L12 PdCu3
functional: r²SCAN
density of states within about 0.4 eV of the Fermi level: 0.351 states/eV per atom

Sr3Cu4Al2 (space group C2/m), K substituting for Sr (15-fold site), 1 in 9
functional: r²SCAN+SOC
density of states within about 0.4 eV of the Fermi level: 0.476 states/eV per atom

Mg2NbIr (space group F-43m)
functional: HSE
theoretical widest gap near the Fermi level: 0.943 eV
theoretical gap between filled and empty levels: 0.943 eV

AuCu2Zn (space group Pmmm, no. 47), (110) face, 17.4 Å film
functional: LDA
remark: doubtful: it includes the strain energy of another functional's geometry
surface energy: 1.42 J/m²